DFT results

formula, system, method, remark, result
interstitial H in non-crystalline In-Zn oxide of metal ratio In:Zn = 1:3, "N = 153 atoms, sample 4", r2SCAN + transition-state theory, a learned potential made the glass; not checked against measurements, D(H⁺)/D(D⁺) at 100 °C 1.6
interstitial H in non-crystalline Ga-Zn oxide of metal ratio Ga:Zn = 1:1, "N = 162 atoms, sample 8", r2SCAN + transition-state theory, a learned potential made the glass; not checked against measurements, D(H⁺)/D(D⁺) at 100 °C 2.2
H interstitial in low-density amorphous InGaZnO4 (5.53 g/cm³), "N = 168 atoms, sample 2", r2SCAN + transition-state theory, a learned potential made the glass; not checked against measurements, D(H⁺)/D(D⁺) at 100 °C 3.0; D(H⁺)/D(D⁺) at 200 °C 2.4; D(H⁺)/D(D⁺) at 300 °C 2.0